beta-Ga<sub>2</sub>O<sub>3</sub> [#12], complex formed by a substitutional carbon impurity at the oxygen site and a substitutional zinc impurity at the gallium site, charge 0, spin 1/2, on the Ga site with 4 O at a mean 1.84 Å and the O site with 3 Ga at a mean 1.87 Å, about C1 symmetry, nucleus: Ga with 4 O at 1.92 to 2.18 Å and 1 C at 2.00 Å, 2.0 Å from the atom with the most spin by HSE06 (remark: the isotropic part lacks core polarization) -> principal value of A(⁶⁹Ga) closest to zero -65.1 MHz, intermediate-magnitude principal value of the ⁶⁹Ga hyperfine tensor -78.7 MHz, principal value of A(⁶⁹Ga) with the greatest magnitude -80.4 MHz
wurtzite GaN [P63mc], Mn on Ga's site next to a vacancy of Ga, charge +2, spin 5/2, about Cs symmetry, nucleus: Ga with 4 N at 1.93 to 1.94 Å, 5.57 Å from the atom with the most spin, mean of 2 alike by HSE06 (remark: a state with opposed spins is lower; the ground state is unsure; the isotropic part lacks core polarization) -> principal value of A(⁶⁹Ga) closest to zero -20.7 MHz, intermediate-magnitude principal value of the ⁶⁹Ga hyperfine tensor -20.9 MHz, principal value of A(⁶⁹Ga) with the greatest magnitude -21.5 MHz
GaP (gallium phosphide), complex formed by a vacancy on the phosphorus sublattice and an interstitial hydrogen atom, charge +1, spin 1/2, about Cs symmetry, nucleus: Ga with 1 H at 1.60 Å and 3 P at 2.35 to 2.36 Å, 3.91 Å from the atom with the most spin by HSE06 (remark: this charge is never the stable one; the isotropic part lacks core polarization) -> principal value of A(⁶⁹Ga) closest to zero 404 MHz, intermediate-magnitude principal value of the ⁶⁹Ga hyperfine tensor 405 MHz, principal value of A(⁶⁹Ga) with the greatest magnitude 457 MHz
GaAs (gallium arsenide), interstitial tungsten atom, charge +2, spin 1, about C3v symmetry, nucleus: Ga with 4 As at 2.44 to 2.48 Å, 4.72 Å from the atom with the most spin, mean of 6 alike by HSE06 (remark: the isotropic part lacks core polarization) -> principal value of A(⁶⁹Ga) closest to zero 6.38 MHz, intermediate-magnitude principal value of the ⁶⁹Ga hyperfine tensor 6.49 MHz, principal value of A(⁶⁹Ga) with the greatest magnitude 8.72 MHz